Computed values

clean InSb(110), neutral S atom on Sb's site, 1.80 nm² cell; RPBE//r2SCAN+rVV10 (remark: r2SCAN+rVV10 missed its lab check); surface segregation energy referenced to layer 6, negative if favored: -0.41 eV; subsurface segregation energy from layer 6 to layer 2, negative if favored: -0.16 eV; segregation energy from the sixth atomic layer to the third atomic layer, negative if favourable: 0.06 eV; E_seg(6→4), negative = favourable: -0.05 eV
GaSb(110) surface without adsorbates, neutral Si atom on Sb's site, A = 1.58 nm² per surface cell; r2SCAN+rVV10 (remark: this method missed its lab check); surface segregation energy referenced to layer 6, negative if favored: 0.48 eV; subsurface segregation energy from layer 6 to layer 2, negative if favored: 0.01 eV; segregation energy from the sixth atomic layer to the third atomic layer, negative if favourable: 0.06 eV; E_seg(6→4), negative = favourable: -0.01 eV
InAs(110) surface without adsorbates, neutral Sn atom on In's site, A = 1.57 nm² per surface cell; r2SCAN+rVV10 (remark: this method missed its lab check; may include the trapping of the dopant's carrier); surface segregation energy referenced to layer 6, negative if favored: -0.64 eV; subsurface segregation energy from layer 6 to layer 2, negative if favored: -0.13 eV; segregation energy from the sixth atomic layer to the third atomic layer, negative if favourable: -0.08 eV; E_seg(6→4), negative = favourable: -0.01 eV
InP(110) surface without adsorbates, neutral Sb atom on P's site, A = 1.47 nm² per surface cell; ωB97M-V//r2SCAN+rVV10 (remark: r2SCAN+rVV10 missed its lab check); surface segregation energy referenced to layer 6, negative if favored: -0.62 eV; subsurface segregation energy from layer 6 to layer 2, negative if favored: -0.07 eV; segregation energy from the sixth atomic layer to the third atomic layer, negative if favourable: -0.13 eV; E_seg(6→4), negative = favourable: -0.02 eV
AlAs(110) surface without adsorbates, neutral Bi atom on As's site, A = 1.36 nm² per surface cell; RPBE//r2SCAN+rVV10 (remark: r2SCAN+rVV10 missed its lab check); surface segregation energy referenced to layer 6, negative if favored: -0.92 eV; subsurface segregation energy from layer 6 to layer 2, negative if favored: -0.14 eV; segregation energy from the sixth atomic layer to the third atomic layer, negative if favourable: -0.15 eV; E_seg(6→4), negative = favourable: -0.02 eV
Si(110)-Cl surface, neutral Pb atom on Si's site, A = 1.25 nm² per surface cell; ωB97M-V//r2SCAN+rVV10 (remark: r2SCAN+rVV10 missed its lab check; includes the strain of a crowded layer); surface segregation energy referenced to layer 6, negative if favored: 0.44 eV; subsurface segregation energy from layer 6 to layer 2, negative if favored: -0.09 eV; segregation energy from the sixth atomic layer to the third atomic layer, negative if favourable: -0.08 eV; E_seg(6→4), negative = favourable: -0.05 eV
GaP(110) surface without adsorbates, neutral Mg atom on Ga's site, A = 1.25 nm² per surface cell; rev-vdW-DF2//r2SCAN+rVV10 (remark: r2SCAN+rVV10 missed its lab check); surface segregation energy referenced to layer 6, negative if favored: -0.23 eV; subsurface segregation energy from layer 6 to layer 2, negative if favored: -0.19 eV; segregation energy from the sixth atomic layer to the third atomic layer, negative if favourable: -0.03 eV; E_seg(6→4), negative = favourable: -0.01 eV
Si(110)-Cl surface, neutral N atom on Si's site, A = 1.25 nm² per surface cell; r2SCAN+rVV10 (remark: this method missed its lab check; includes a rearrangement of the surface; includes the strain of a crowded layer; other bonds change too; the dopant has lost some of that site's bonds); surface segregation energy referenced to layer 6, negative if favored: -0.88 eV